cubic strontium titanate, -0.8% uniaxial strain along [110] by rigid-ion Morse (force field) => strain energy 0.624 meV per atom, stress along the uniaxial loading direction (positive for tension) -2.081 GPa